Task: estimate the r2SCAN result for tetragonal Ba4Ti3O10 (space group #139).
Answer: density 6.03 g/cm³

Task: estimate the r2SCAN+U result for monoclinic AmMo(PO4)2 (space group #12).
Answer: density 5.69 g/cm³ and formation energy with spin-orbit coupling -2.693 eV/atom